Calculated properties

Formula	Symmetry	Case	Theory	Remark	Result	experiment
AgBiO2	C2/m	-	HSE06 hybrid DFT	-	ρ 7.585 g/cm³; average nearest-neighbor distance ⟨dNN⟩ 2.074 Å; unit-cell edge length a 12.57 Å; length of lattice vector b 3.533 Å; length of lattice vector c 6.936 Å; lattice angle β of the conventional cell 97.60 deg	-
Y6Al2N	Fm-3m	-	r2SCAN meta-GGA	-	ρ 4.510 g/cm³; average nearest-neighbor distance ⟨dNN⟩ 2.583 Å; unit-cell edge length a 9.604 Å; average nearest-neighbor distance at the 6-coordinate N site 2.350 Å	-
HfCaN₂	P4/nmm	-	r2SCAN meta-GGA	-	ρ 6.519 g/cm³; average nearest-neighbor distance ⟨dNN⟩ 2.110 Å; unit-cell edge length a 3.932 Å; length of lattice vector c 8.127 Å; average nearest-neighbor distance at the 5-coordinate Ca site 2.691 Å	-
Ag₂Li₆B	Fm3̄m	-	r2SCAN meta-GGA	-	ρ 3.145 g/cm³; average nearest-neighbor distance ⟨dNN⟩ 2.310 Å; unit-cell edge length a 8.274 Å; average first-shell bond length around the Li site 2.134 Å	-
Hg₄BeS₃Te₂	R3m	-	r2SCAN meta-GGA	-	ρ 7.078 g/cm³; average nearest-neighbor distance ⟨dNN⟩ 2.543 Å; unit-cell edge length a 4.220 Å; length of lattice vector c 53.07 Å; average nearest-neighbor distance at the 4-coordinate Hg site 2.660 Å	-
BeZnS2	Pmn21	-	HSE06 hybrid DFT	-	ρ 3.396 g/cm³; average nearest-neighbor distance ⟨dNN⟩ 2.154 Å; unit-cell edge length a 3.617 Å; length of lattice vector b 7.296 Å; length of lattice vector c 5.133 Å; average nearest-neighbor distance at the 4-coordinate Be site 2.134 Å	-
In6GaNAs6	R3m	-	r2SCAN meta-GGA	-	ρ 5.555 g/cm³; average nearest-neighbor distance ⟨dNN⟩ 2.518 Å; unit-cell edge length a 4.197 Å; length of lattice vector c 71.84 Å; average nearest-neighbor distance at the 4-coordinate N site 2.384 Å	-
ZnCd₂Sn₂Te₅	R3m	-	HSE06 hybrid DFT	-	ρ 5.106 g/cm³; average nearest-neighbor distance ⟨dNN⟩ 2.849 Å; unit-cell edge length a 4.522 Å; length of lattice vector c 64.22 Å; average nearest-neighbor distance at the 4-coordinate Sn site 3.148 Å	-
ZrSrSi₂O₇	Cmcm	-	r2SCAN meta-GGA	-	ρ 4.008 g/cm³; average nearest-neighbor distance ⟨dNN⟩ 1.733 Å; unit-cell edge length a 5.503 Å; length of lattice vector b 14.47 Å; length of lattice vector c 7.221 Å; average first-shell bond length around the Zr site 1.834 Å	-
AgRbSe	P6₃/mmc	-	HSE06 hybrid DFT	-	ρ 4.964 g/cm³; average nearest-neighbor distance ⟨dNN⟩ 2.976 Å; unit-cell edge length a 4.575 Å; length of lattice vector c 10.05 Å; average nearest-neighbor distance at the 3-coordinate Se site 2.641 Å	-
Ga₃AuSr	I4mm	-	r2SCAN meta-GGA	-	ρ 7.786 g/cm³; average nearest-neighbor distance ⟨dNN⟩ 2.744 Å; unit-cell edge length a 4.349 Å; length of lattice vector c 11.14 Å; average nearest-neighbor distance at the 5-coordinate Au site 2.618 Å	-
MgRbAsCl₆	P312	-	r2SCAN meta-GGA	-	ρ 2.447 g/cm³; average nearest-neighbor distance ⟨dNN⟩ 2.594 Å; unit-cell edge length a 6.498 Å; length of lattice vector c 7.374 Å; average nearest-neighbor distance at the 6-coordinate As site 2.510 Å	-
Pb₃P₄	P4̄3m	-	r2SCAN meta-GGA	-	ρ 6.403 g/cm³; average nearest-neighbor distance ⟨dNN⟩ 2.645 Å; unit-cell edge length a 5.782 Å; average nearest-neighbor distance at the 4-coordinate Pb site 2.645 Å	-
2H-AuAlO2	P63/mmc	-	r2SCAN meta-GGA	-	ρ 9.550 g/cm³; average nearest-neighbor distance ⟨dNN⟩ 1.969 Å; unit-cell edge length a 2.900 Å; length of lattice vector c 12.22 Å; average nearest-neighbor distance at the 6-coordinate Al site 1.921 Å	-
HfTiCSb	P63mc	-	r2SCAN meta-GGA	-	ρ 9.260 g/cm³; average nearest-neighbor distance ⟨dNN⟩ 2.387 Å; unit-cell edge length a 3.337 Å; length of lattice vector c 13.40 Å; average nearest-neighbor distance at the 3-coordinate Ti site 2.205 Å	-
NbTaLa₂O₈	Cm	-	r2SCAN meta-GGA	-	ρ 6.875 g/cm³; average nearest-neighbor distance ⟨dNN⟩ 2.018 Å; unit-cell edge length a 14.67 Å; length of lattice vector b 3.951 Å; length of lattice vector c 5.664 Å; lattice angle β of the conventional cell 90.13 deg	-
Al₃GaP₂As₂	Cmm2	-	r2SCAN meta-GGA	-	ρ 3.478 g/cm³; average nearest-neighbor distance ⟨dNN⟩ 2.399 Å; unit-cell edge length a 7.880 Å; length of lattice vector b 7.880 Å; length of lattice vector c 5.575 Å; mean bond length at the P site for 4-fold coordination 2.387 Å	-
Cu₂Rb₂SSe	Amm2	-	r2SCAN meta-GGA	-	ρ 3.592 g/cm³; average nearest-neighbor distance ⟨dNN⟩ 2.587 Å; unit-cell edge length a 5.004 Å; length of lattice vector b 5.105 Å; length of lattice vector c 14.81 Å; average nearest-neighbor distance at the 9-coordinate Rb site 3.567 Å	-
BiRbSeTe	R3m	-	r2SCAN meta-GGA	-	ρ 5.840 g/cm³; average nearest-neighbor distance ⟨dNN⟩ 3.150 Å; unit-cell edge length a 4.453 Å; length of lattice vector c 24.88 Å; average nearest-neighbor distance at the 3-coordinate Se site 3.015 Å	-
Mg4MnSe2Te3	Imm2	-	r2SCAN meta-GGA	not the ground state	ρ 3.801 g/cm³; average nearest-neighbor distance ⟨dNN⟩ 2.680 Å; unit-cell edge length a 4.427 Å; length of lattice vector b 4.427 Å; length of lattice vector c 30.89 Å; average nearest-neighbor distance at the 4-coordinate Mg site 2.692 Å	-
CaSnO2	Pmmn	-	HSE06 hybrid DFT	-	ρ 4.104 g/cm³; average nearest-neighbor distance ⟨dNN⟩ 2.065 Å; unit-cell edge length a 3.492 Å; length of lattice vector b 5.834 Å; length of lattice vector c 7.577 Å; average nearest-neighbor distance at the 6-coordinate Ca site 2.390 Å	-
Pt₂TaMg	P4/mmm	-	DFT (PBEsol)	-	ρ 15.77 g/cm³; average nearest-neighbor distance ⟨dNN⟩ 2.784 Å; unit-cell edge length a 2.861 Å; length of lattice vector c 7.659 Å; average nearest-neighbor distance at the 12-coordinate Pt site 2.811 Å	-
PtCr	P4/mmm	-	DFT (PBEsol)	not the ground state	ρ 15.55 g/cm³; average nearest-neighbor distance ⟨dNN⟩ 2.635 Å; unit-cell edge length a 2.635 Å; length of lattice vector c 3.799 Å; average nearest-neighbor distance at the 12-coordinate Cr site 2.653 Å	-
AlIn₃AsSb₃	P3m1	-	r2SCAN meta-GGA	-	ρ 5.261 g/cm³; average nearest-neighbor distance ⟨dNN⟩ 2.709 Å; unit-cell edge length a 4.476 Å; length of lattice vector c 14.76 Å; average nearest-neighbor distance at the 4-coordinate In site 2.766 Å	-
wurtzite MgTe	-	-	r2SCAN meta-GGA	-	ρ 3.739 g/cm³; average nearest-neighbor distance ⟨dNN⟩ 2.797 Å; unit-cell edge length a 4.573 Å; length of lattice vector c 7.451 Å; minimum distance from Mg to any other atom 2.797 Å	density 3.85 g/cm³ (wurtzite), a = 4.53, c = 7.35 Å (wurtzite)
CoFeTiSi	F4̄3m	-0.75% (001) biaxial strain	r2SCAN meta-GGA	-	ρ 6.959 g/cm³; average nearest-neighbor distance ⟨dNN⟩ 2.454 Å; shortest Ti nearest-neighbour distance 2.454 Å; longest Ti–neighbour distance in the first coordination sphere 2.454 Å; out-of-plane strain ε⊥ for the (001) orientation 0.847 %	-
Zn₂Pt₂Rh₂VNb	C222	-	r2SCAN meta-GGA	-	ρ 12.55 g/cm³; average nearest-neighbor distance ⟨dNN⟩ 2.692 Å; unit-cell edge length a 5.596 Å; length of lattice vector b 7.347 Å; length of lattice vector c 5.602 Å; mean bond length at the Nb site for 12-fold coordination 2.743 Å	-
Sn3HgSeTe3	Amm2	-	r2SCAN meta-GGA	-	ρ 6.705 g/cm³; average nearest-neighbor distance ⟨dNN⟩ 2.892 Å; unit-cell edge length a 4.461 Å; length of lattice vector b 12.01 Å; length of lattice vector c 9.418 Å; average first-shell bond length around the Sn site 3.132 Å	-
LaCaSe₂	R3̄m	-	r2SCAN meta-GGA	-	ρ 5.135 g/cm³; average nearest-neighbor distance ⟨dNN⟩ 2.985 Å; unit-cell edge length a 4.229 Å; length of lattice vector c 21.10 Å; average nearest-neighbor distance at the 6-coordinate La site 3.060 Å	-
InCu₂Sb₂	P3̄m1	-	r2SCAN meta-GGA	-	ρ 7.273 g/cm³; average nearest-neighbor distance ⟨dNN⟩ 2.662 Å; unit-cell edge length a 4.067 Å; length of lattice vector c 7.739 Å; average nearest-neighbor distance at the 7-coordinate Cu site 2.658 Å	-
AlIn₂NSb₂	P3m1	-	r2SCAN meta-GGA	-	ρ 5.481 g/cm³; average nearest-neighbor distance ⟨dNN⟩ 2.380 Å; unit-cell edge length a 4.168 Å; length of lattice vector c 10.35 Å; average nearest-neighbor distance at the 4-coordinate N site 2.307 Å	-
Fe₂MnRu₆Nb₃	Immm	-	r2SCAN meta-GGA	-	ρ 9.935 g/cm³; average nearest-neighbor distance ⟨dNN⟩ 2.657 Å; unit-cell edge length a 4.359 Å; length of lattice vector b 6.168 Å; length of lattice vector c 13.08 Å; mean bond length at the Fe site for 8-fold coordination 2.658 Å	-